Calculations on Ga4N2PAs in Pm with PBEsol yield a mean distance from Ga to its nearest neighbour of 2.028 Å.